[RPBE//rev-vdW-DF2] CH3OH* on CH2CHCHCH2-precovered Ru(0001), 2.0 CH2CHCHCH2 nm⁻², supercell area of 1.02 nm² (remark: the same calculation in rev-vdW-DF2 missed its lab check on clean surfaces; it binds differently on the clean surface): adsorption energy relative to that on the clean surface (positive = destabilized) = 0.29 eV
[rev-vdW-DF2] Ir(Me-amd)(CO)2 adsorbed on Ir(111) precovered with 11.2 Al per nm², 1.61 nm² cell, Me-amd: N,N'-dimethylacetamidinate (remark: this method missed its lab check on clean surfaces; the surface itself rearranges; an adsorbed state may be short-lived; the search may have missed a lower arrangement of the layer; it binds differently on the clean surface): adsorption energy relative to that on the clean surface (positive = destabilized) = -0.68 eV